At the r2SCAN+rVV10 on rescaled r2SCAN geometries level, an interstitial bromine atom in titanium disilicide (#70) (ground-state site, kick-out geometry with Br on the Si site, Br neighbors: 5 Ti and 10 Si, matrix Si shifted off-lattice, Br source gas: Br2) (remark: not checked against measurements) shows a solution energy (without zero-point energy) of 3.79 eV and a solution energy (with zero-point energy from r2SCAN) of 3.82 eV.
At the r²SCAN level, the He–vacancy complex in tungsten (#229) (14 W neighboring He, counting the cost of forming the vacancy, relative to gas-phase He) (remark: not checked against measurements) shows a solution energy (without zero-point energy) of 5.22 eV and a solution energy (with zero-point energy) of 5.31 eV.
According to PBEsol on r2SCAN geometries, Co on N's site in Nb2N (P-31m) (the lowest of the inequivalent sites) (remark: not checked against measurements) has a solution energy (against bulk Co and N2) of 5.71 eV.
According to r2SCAN+rVV10, one Ar atom in densified amorphous SiO2 (at one cell's lowest site, centred 2.99 Å from the nearest atom of the undisturbed glass, closest contact Ar to O 3.03 Å) (remark: not checked against measurements; the glass is a bond-switching model) has a solution energy (from the free gas, negative if bound) of -0.15 eV and a zero-point correction to the solution energy of 0.02 eV.
According to RPBE on rescaled r2SCAN geometries, H trapped at a vacancy in Ru (P63/mmc) (H next to 3 Ru, including the vacancy's formation, H taken from H2 gas) (remark: not checked against measurements) has a solution energy (without zero-point energy) of 2.59 eV and a solution energy (with zero-point energy from r2SCAN) of 2.63 eV.
At the r²SCAN level, a substitutional tin impurity at the titanium site in pentatitanium trisilicide (#193) (lowest of the nonequivalent sites, elemental-reference or zero-vacancy-energy bounds for the rich limits, equilibrium with other compounds disregarded) (remark: not checked against measurements) shows a solution energy (Ti-rich, Sn from bulk Sn) of 2.18 eV and a solution energy (Si-rich, Sn from bulk Sn) of 0.88 eV.
At the RPBE on r2SCAN geometries level, interstitially incorporated Si in amorphous Ti42Si8N50 (inserted into the largest voids, then relaxed, average over sites) (remark: not checked against measurements; a learned potential made the glass; the glass settled further at some sites) shows a solution energy (against bulk Si) of 0.60 eV.
According to r2SCAN+rVV10, one Kr atom in amorphous Al2O3 (at one cell's lowest site, centred 2.25 Å from the nearest atom of the undisturbed glass, closest contact Kr to O 2.58 Å) (remark: not checked against measurements; a learned potential made the glass) has a solution energy (from the free gas, negative if bound) of 1.66 eV and a zero-point correction to the solution energy of 0.02 eV.
At the optB86b-vdW on r2SCAN geometries level, Mo on Nb's site in NbC (Fm-3m) (rich limits set by the pure elements or spontaneous vacancies, ignoring other compounds) (remark: not checked against measurements) shows a solution energy (Nb-rich, Mo from bulk Mo) of 0.30 eV and a solution energy (C-rich, Mo from bulk Mo) of 0.18 eV.
According to optB86b-vdW on r2SCAN geometries, an interstitial silver atom in titanium carbide (#225) (remark: not checked against measurements; it pushes an atom of C off its site) has a solution energy (against bulk Ag) of 7.65 eV.
According to RPBE on r2SCAN geometries, a substitutional copper impurity at the cobalt site in cobalt disilicide (#225) (rich limits from the elemental reference phases or the onset of spontaneous vacancy formation, neglecting secondary compound phases) (remark: not checked against measurements) has a solution energy (Co-rich, Cu from bulk Cu) of 1.27 eV and a solution energy (Si-rich, Cu from bulk Cu) of 0.03 eV.
According to r²SCAN, an interstitial nickel atom in dimolybdenum nitride (#141) (remark: not checked against measurements; the host's order may not be its lowest; the perfect host can distort, which makes this less sure; a lower, rearranged form of the interstitial may be missing) has a solution energy (against bulk Ni) of 2.29 eV.
According to r2SCAN+rVV10, one H2O molecule in Al2SiO5 in the amorphous state (deepest energy well in a single cell, centered 1.87 Å from the closest atom of the undisturbed matrix, with a closest contact of 1.39 Å between H and O) (remark: not checked against measurements; a learned potential made the glass; for the intact gas, which may also react with the glass) has a solution energy (from the free gas, negative if bound) of -1.49 eV and a zero-point correction to the solution energy of 0.12 eV.
According to RPBE on rescaled r2SCAN geometries, S trapped at a vacancy in Pd (Fm-3m) (S next to 8 Pd, including the vacancy's formation, S taken from S2 gas) (remark: not checked against measurements; run without spin, though r2SCAN would give the crystal moments) has a solution energy (without zero-point energy) of -0.26 eV and a solution energy (with zero-point energy from r2SCAN) of -0.25 eV.
According to RPBE on r2SCAN geometries, a substitutional tin impurity at the nickel site in nickel monosilicide (#62) (rich limits from the elemental reference phases or the onset of spontaneous vacancy formation, neglecting secondary compound phases) (remark: not checked against measurements) has a solution energy (Ni-rich, Sn from bulk Sn) of 4.19 eV and a solution energy (Si-rich, Sn from bulk Sn) of 3.27 eV.
At the r2SCAN+rVV10 on rescaled r2SCAN geometries level, Cl trapped at a vacancy of Al in OsAl (Pm-3m) (Cl next to 4 Al and 3 Os, one Os atom moved from its own site to a site of Al, including the vacancy's formation, Cl taken from HCl with release of H2, removed Al referred to the pure element) (remark: not checked against measurements) shows a solution energy (without zero-point energy) of 5.44 eV and a solution energy (with zero-point energy from r2SCAN) of 5.43 eV.